Simulation summary

| Crystal | Symmetry | Theory | Remark | Heat of formation [eV per atom] |
|---|---|---|---|---|
| AuYGe | P6₃mc, #186 | r²SCAN | doubtful: it includes the strain energy of another functional's geometry | -0.93 |